DFT results

r2SCAN+rVV10 run on SnBa2Br [C2/m] finished: volume = 39 Å³/atom
r2SCAN+rVV10 shifted to the HSE06 gap run on RbGeSbTe3 [P21/m] finished: refractive index at 589 nm (along b) = 3.96, refractive index at 589 nm (at 26° from c) = 3.64, refractive index at 589 nm (at 47° from a) = 4.17